Within r2SCAN+rVV10, EuSb2F12 (space group C2) is found to have a Eu 5d projected DOS at the Fermi level (states/eV per Eu atom) of 0.002, a Eu 4f projected DOS at the Fermi level (states/eV per Eu atom) of 2.60, a Sb 5s projected DOS at the Fermi level (states/eV per Sb atom) of 0.018, a Sb 5p projected DOS at the Fermi level (states/eV per Sb atom) of 0.001 and a F 2p projected DOS at the Fermi level (states/eV per F atom) of 0.003.